Task: estimate the MACE-MPA-0 (machine-learned potential) result for Mn6SiGe (P4/mmm, tetragonal).
Answer: E_mix (ref. Mn3Ge and Mn3Si, both Fm-3m) 5.230 meV atom⁻¹